First-principles data

Within BEEF-vdW on rescaled rev-vdW-DF2 geometries, Cl-doped Rh(110) (one substitutional dopant, site 1.2 Å below the surface) (structural relaxation displaces chlorine from the site) (remark: the same calculation in rev-vdW-DF2 missed its lab check on pure metals) is found to have a substitution energy (Cl taken from gaseous HCl minus ½ H2, Rh returned to solid Rh) of 0.00 eV and a segregation energy (from the like site 5.2 Å deep, negative if this site is favored) of -3.39 eV.

Within optB88-vdW//r²SCAN+rVV10, the reaction O-[C6H15Si]* + MoCl5 → O-MoCl4* + [C6H15Si]Cl at a full inhibitor layer of butyl(dimethylamino)dimethylsilane (bound by SiMe2(nBu)(NMe2) + H* → SiC6H15* + C2H7N; 2.1 per nm²) on a-SiO2 with a surface OH coverage of 4.1 per nm² (lateral cell area: 1.45 nm²) (remark: not checked against measurements; one patch of a glass that a learned potential made; the slab has a lower form) is found to have a reaction energy (from the separated reactants to the adsorbed products) of 0.53 eV.

The reaction [CH3O3S]* + Hf(NMe2)4 → NMe2* + [CH3O3S]Hf(NMe2)3 (Hf(NMe2)4 = tetrakis(dimethylamido)hafnium) at a full inhibitor layer of methanesulfonic acid (bound by MeSO3H + NH2* → CH3SO3* + NH3; 3.4 per nm²), less one molecule per cell, on amorphous Si3N4 with 4.3 NH2 and 4.3 NH per nm² (1.16 nm² cell) was studied in ωB97M-V//r²SCAN+rVV10 (remark: not checked against measurements; an unconfirmed saddle; its edge-sharing tetrahedra may be unusually reactive; one patch of a glass that a learned potential made; the slab has a lower form), where its transition-state energy (relative to the separated reactants) equals 0.42 eV and its activation barrier (from the adsorbed state) equals 1.57 eV.

Within optB88-vdW//rev-vdW-DF2, CHCC(C)CC/Ru(10-11) (remark: the same calculation in rev-vdW-DF2 missed its lab check) is found to have a formation energy (against CH4(g) and H2(g)) of 7.44 eV.

ScRh3C [Pm-3m] (r²SCAN geometry) was studied in PBEsol (remark: its Fermi surface is small, so slight doping could change this greatly), where its product ρλ of resistivity and mean free path (constant mean free path) equals 158 ×10⁻¹⁶ Ω m².

Within LAK on r²SCAN geometries, a Ga atom (neighbours O at 1.82, 1.82 and 1.91 Å; H at 1.54 Å; nearest metal In at 3.01 Å; 1.54 Å from the defect) at interstitial H (charge -1; as H on metal; nearest metals Ga at 1.5 Å, Ga at 2.5 Å, In at 2.6 Å, In at 3.0 Å and In at 3.1 Å) in amorphous In-Ga-Zn oxide (In:Ga:Zn = 2:2:1) (remark: such values missed their lab check; a learned potential made the glass; usually not the lowest form at this charge; includes a lasting rearrangement of the glass) is found to have a quadrupole coupling C_Q of ⁷¹Ga of 26.6 MHz and a field-gradient asymmetry η of 0.78.

Tetrakis(dimethylamido)hafnium adsorbed on a full inhibitor layer of aniline (bound by aniline + OH* → C6H6N* + H2O; 3.6 per nm²), less one molecule per cell, on wz-CoO(0001) with 5.7 bridging OH nm⁻², as a model of the native oxide on cobalt (lateral cell area: 1.40 nm²) was studied in transition-state theory on rev-vdW-DF2//r²SCAN+rVV10 (remark: not checked against measurements; this method nearly closes the oxide's gap; with estimated vibrations), where its Arrhenius activation energy of molecular desorption (250 °C) equals 0.77 eV, its log10 of the rate constant of molecular desorption in s⁻¹ (150 °C) equals 9.9, its log10 of the rate constant of molecular desorption in s⁻¹ (250 °C) equals 11.7 and its log10 of the rate constant of molecular desorption in s⁻¹ (350 °C) equals 12.9.

Within one-shot HSE06 on r²SCAN+rVV10 orbitals and geometries, a free-standing (101) slab of polar orthorhombic (Pca21) Hf0.5Zr0.5O2 with 8 cation layers (polar axis [001], Hf planes alternating with Zr planes, NH-for-O substitution at a coverage of 1 per 37 Å² on each surface) (remark: not checked against measurements; sensitive to the arrangement of H) is found to have a change in ionisation energy from the bare film (from the bulk band edge, mean of both faces) of -0.46 eV.

Within harmonic transition-state theory on rev-vdW-DF2, the surface reaction W(OH)* + H* → W* + H2O* on the Si-terminated tetragonal WSi2(112) surface (remark: this method missed its lab check on barriers; the saddle is only one stage's, and another may be higher; DFT didn't follow the whole path) is found to have a log10 of the forward rate constant in s⁻¹ (200 °C, per site at unit coverages) of -12.3, a log10 of the forward rate constant in s⁻¹ (300 °C, per site at unit coverages) of -8.0, a log10 of the forward rate constant in s⁻¹ (400 °C, per site at unit coverages) of -4.9 and a log10 of the backward rate constant in s⁻¹ (300 °C, per site at unit coverages) of 11.4.

Within r²SCAN+rVV10 with PBEsol's Born charges and ε∞, rutile TiO2 with 1 Ti replaced by Al and 1 by Ta in a supercell of 8 formula units ((110) film, +2% biaxial misfit strain, most stable of the configurations tested, P1 phase, ideal rutile frame with a ≤ b, mechanically clamped single domain at 0 K) (remark: this method missed its lab check; for one orientation of the dopants; seems to include a switch that may be irreversible; the cell is polar, so this may be a frozen ferroelectric's response; undoped rutile TiO2 comes out much too soft) is found to have a permittivity between fields of ±1 MV/cm (normal to the film) of 162, a polarization induced by 1 MV/cm (normal to the film, in the stiffer sense) of 10.54 μC/cm² and an energy density stored at 1 MV/cm (normal to the film, in the stiffer sense) of 4.77 J/cm³.

Within PBE0-D3(BJ)/SMD//B3LYP-D4, hydrolytic cleavage of the silicon–oxygen bond of the SiO2 model compound Si(OH)3-OSi(OH)3 facilitated by aqueous H3PO4 (explicit solvation by 3 further H2O, 1 mol dm⁻³ etchant, by an associative mechanism) (remark: this method missed its lab check; in ωB97M-V/SMD it lies below a neighboring minimum, so is no barrier from that side) is found to have a Gibbs energy of the second transition state relative to the separated reactants (H transfer, 25 °C) of 76.2 kJ/mol.

Within PBEsol ΔSCF on r²SCAN+rVV10 geometries, a surface O atom (bonded to H and 2 Al; donating an H bond to O; 2.4 Å below the adsorbate-free surface's top heavy atom) beside adsorbed atomic O on amorphous Al2O3 surface at a coverage of 7.2 OH per nm² (areal coverage of 0.90 per square nanometer) (remark: one small patch, and a learned potential made the glass; the surface is metastable, as it has a lower form; at best metastable, as a reacted form is lower; a bond of the surface opens) is found to have a core-level O 1s binding energy (from the vacuum level of the adsorbate-free surface, calibrated to one measured line) of 537.60 eV and a core-level O 1s binding-energy shift (relative to the substrate's own line) of 1.56 eV.

the aqueous cleavage of the Si-O bond of Si(OSiH3)F2-OSiH3 (a cluster model of SiO2) by HF2⁻ (3 further explicit waters, etchant at 1 mol/L, an alternative to the lowest path found, associative path) was studied in ωB97M-V/C-PCM//B3LYP-D4 (remark: this method missed its lab check), where its Gibbs energy barrier at 25 °C (largest rise from the reactants or any minimum reached first) equals 33.0 kJ/mol.

substitutional N on the O site in freestanding SnO monolayer was studied in HSE06 (remark: such sites, shapes and spins missed their lab check), where its net spin moment (charge +1) equals 0.0 μB, its distance from the N atom to its nearest neighbour, Sn (charge +1) equals 1.99 Å, its Bader charge of the N atom (charge +1) equals -1.55 e, its net spin moment (charge 0) equals 1 μB, its distance from the N atom to its nearest neighbour, Sn (charge 0) equals 2.13 Å and its Bader charge of the N atom (charge 0) equals -1.53 e.

Within ωB97M-V//r²SCAN+rVV10, SiMe3F adsorbed on bare anatase TiO2(101) (coverage 0.86 per nm², reacted: split into SiC3H9 (on O) and F (on Ti), 1 Si-F bond opened) (remark: not checked against measurements; other products may be lower) is found to have a reactive adsorption energy from the gas (negative if exothermic) of -1.24 eV.

Within r2SCAN, spinel CuRh2S4 [Fd-3m] (r2SCAN structure) is found to have a product ρλ of resistivity and mean free path (constant mean free path) of 25.8 ×10⁻¹⁶ Ω m².